First-principles data

Compound  Symmetry  Theory  Remark  Energy of mixing from Cd2GeSiP4 and Cd2GeSiAs4 in the I-4 structure [meV/atom]
Cd2GeSiAs3P  P1  HSE  doubtful: it includes the strain energy of another functional's geometry  2.861